Calculated properties

Compound  Symmetry  Method  Remark  Longitudinal-optical (LO) phonon frequency at the Brillouin zone center [cm⁻¹]  experiment
rock-salt AgF  Fm-3m, No. 225  vdW-DF3-opt2  the same as its TO mode, since it is a metal in this method  186  zone-centre LO phonon = 9.6 THz (NaCl structure)